## Pca2₁ HfO2 with Zr on 50% of cation sites, the dopants filling neighbouring cation planes one after another along a, Hf16Zr16O64 cell at zero stress, coherent polarization reversal along the Pbcm pathway, O ions moving across the cation planes
r²SCAN+rVV10 results
transition-state cell volume normalised by the number of cation sites: 32.64 Å^3
calculated bandgap (at the transition state): 4.6 eV

## non-polar orthorhombic (Pbcn) HfO2 with La on 6.25% of the cation sites, Sc on 6.25% of the cation sites and compensating vacancies on 3.12% of the O sites, stress-free, one quasi-random Hf28La2Sc2O62 cell
r²SCAN+rVV10 results
cell volume normalised by the number of cation sites: 36.53 Å^3

## antipolar orthorhombic (Pbca) HfO2 with Y on 6.25% of the cation sites and F on 3.12% of the anion sites, stress-free, one quasi-random Hf30Y2O62F2 cell
r²SCAN+rVV10 results
cell volume normalised by the number of cation sites: 33.28 Å^3

## wurtzite GaN with Gd on 8.33% of the cation sites, (0001) film at +2% biaxial strain, one quasi-random Ga44Gd4N48 cell, lowest unconstrained path found for polarization reversal in 48 formula units
r²SCAN+rVV10 results
remark: 4f levels left out
transition-state cell volume normalised by the number of cation sites: 24.58 Å^3
axial ratio c/a at the transition state: 1.580
calculated bandgap (at the transition state): 1.9 eV

## ZrO2 (Pca2₁), (111) orientation, +1% biaxial strain, uniform P reversal, polar ↔ spacer layer exchange
r²SCAN+rVV10 results
transition-state cell volume normalised by the number of cation sites: 34.21 Å^3
calculated bandgap (at the transition state): 4.7 eV

## polar orthorhombic Hf0.5Zr0.5O2 (space group 29) with cation-site Cd at 3.12% and compensating O vacancies on 1.56% of the O sublattice, zero pressure, single Zr16Hf15CdO63 SQS realization, uniform (no nucleation or domain walls) switching through the tetragonal phase
r²SCAN+rVV10 results
transition-state cell volume normalised by the number of cation sites: 33.64 Å^3
calculated bandgap (at the transition state): 4.0 eV

## Si-doped polar orthorhombic ZrO2 (Pca2₁) with Si on 6.25% of cation sites, (111) film, εxx = εyy = +1%, single SQS cell (Zr30Si2O64)
r²SCAN+rVV10 results
remark: the polar phase is strongly distorted
cell volume normalised by the number of cation sites: 34.07 Å^3
mean polar displacement of the anions from their fluorite sites: 0.207 Å
σ∥ (mean in-plane stress, tensile positive): 1.3 GPa

## polar orthorhombic Hf0.5Zr0.5O2 (space group 29) with cation-site Al at 6.25% and compensating O vacancies on 1.56% of the O sublattice, (001) film, εxx = εyy = -2%, single SQS cell (Hf15Zr15Al2O63)
r²SCAN+rVV10 results
cell volume normalised by the number of cation sites: 32.29 Å^3
mean polar displacement of the anions from their fluorite sites: 0.255 Å
σ∥ (mean in-plane stress, tensile positive): -9.3 GPa